Formula  Symmetry  Case  Functional  Remark  Result  measured
MnMgSi  P4/nmm  -  HSE06  doubtful  atomic volume 17.9 Å³/atom  -
MgCdS2  R3m  -1.5% biaxial strain in the (0001) plane  HSE06  -  computed lowest direct bandgap 2.961 eV  -
BiLaNa2Se4  P2/m  -  SOGGA11  -  ΔEf -1.16 eV/atom  -
PtSe2Cl6  P-1  -  HSE06+D3(BJ)  -  atomic volume 26.3 Å³/atom  -
SnAg4Ni  C2/m  using the PdAg4Sn cell parameters  PBEsol  without LO-TO splitting  highest phonon wavenumber at q = 0 (without LO–TO splitting) 176 cm^-1  -
Al2GaFe3  P4/mmm  -2.4% (001) biaxial strain  PBEsol+DMFT  -  maximum long-time d-shell magnetic moment in the paramagnetic phase 0.644 Bohr magnetons; largest instantaneous d-shell moment m_inst 1.764 Bohr magnetons; quasiparticle mass renormalisation 1.775  -
CsO  Cmce  +1.5% strain applied along the [010] axis  GAM  -  total (electronic + ionic) dielectric constant 9.5  -
GaIn4P2Sb3  R3m  +1.6% (0001) biaxial strain  PBE0-1/3  -  computed lowest direct bandgap 1.023 eV; strain energy Es 5.624 meV atom⁻¹; average of the two in-plane principal stresses (tension taken as positive) 1.866 GPa  -
BeZn3Se4  R3m  -  PBEsol  -  computed band gap 1.66 eV  -
zinc-blende BP  F-43m  -  GW (G0W0 from PBE)  -  computed band gap 1.99 eV  band gap = 2.0 eV (adamantine, 300 K)
CrRu2Pb  R-3m  on the lattice of CrRu2Sn  HSE06  -  maximum spin magnetic moment on a single atom 2.951 Bohr magnetons  -
Ga6P2As3Sb  P-4m2  +1% biaxial strain in the (001) plane  GFN1-xTB (tight binding)  -  strain energy Es 1.305 meV atom⁻¹; average of the two in-plane principal stresses (tension taken as positive) 0.848 GPa  -